Computed values

Interstitial N in BN (F-43m) (charge +1, spin 1, about D2d symmetry) was studied in r2SCAN on HSE06 geometries, where its spin population summed over all B atoms equals 0.19 electrons and its spin population summed over all N atoms equals 1.81 electrons.
Within DD-PBE0 on HSE06 geometries, substitutional B on the Si site in 4H-silicon carbide (4H crystal, hexagonal (h) silicon lattice site, Q = 0, electron spin 1/2, roughly Cs defect geometry) is found to have a spin population summed over all B atoms of 0.03 electrons, a spin population summed over all C atoms of 0.91 electrons and a spin population summed over all Si atoms of 0.07 electrons.
A B–S defect pair ($\mathrm{B_{Si}}$–$\mathrm{S_{Si}}$) in diamond cubic silicon (No. 227) (q = 0, S = 1/2, approximately C_3v symmetry) was studied in DFT-HSE06 (remark: probably depends on the cell's size), where its spin population summed over all B atoms equals 0.29 electrons, its spin population summed over all S atoms equals 0.03 electrons and its spin population summed over all Si atoms equals 0.69 electrons.
Within PBEsol on HSE06 geometries, B on Si's site next to F on O's site in alpha-quartz SiO2 (P3221) (charge -1, spin 1/2, about C1 symmetry) (remark: this charge is never the stable one) is found to have a spin population summed over all B atoms of 0.01 electrons, a spin population summed over all F atoms of 0.11 electrons, a spin population summed over all O atoms of 0.26 electrons and a spin population summed over all Si atoms of 0.62 electrons.